When an O atom (of a hydroxyl; neighbours Ga at 1.98 Å (which has 5 O), In at 2.20 Å (6 O), Zn at 2.30 Å (5 O); H at 0.969 Å; 0.97 Å from the defect) at interstitial H (charge +1; as a hydroxyl; nearest metals Zn at 2.5 Å, Ga at 2.5 Å, In at 2.6 Å, Zn at 2.6 Å and In at 2.9 Å) in non-crystalline InGaZnO4 is calculated with HSE06 on r²SCAN geometries (remark: such values missed their lab check; a learned potential made the glass; includes a lasting rearrangement of the glass), the C_Q(¹⁷O) is -6.16 MHz and the quadrupolar asymmetry parameter η_Q is 0.55.